DFT results

With DFT-LDA, we obtain for V4CuZn (P4/mmm, tetragonal) a computed band-gap energy of 0.00 eV.

With DFT-LDA, we obtain for N3Cl (chlorine azide) (Cmc2_1, orthorhombic) a computed band-gap energy of 1.82 eV.

Calculations on CsAuC2 (P4/mmm) with GW (G₀W₀@HSE06) yield a computed band-gap energy of 3.86 eV.

Calculations on W2InGaO8 (Imm2, orthorhombic) (external pressure of 6 GPa) with r2SCAN meta-GGA yield a computed band-gap energy of 0.00 eV.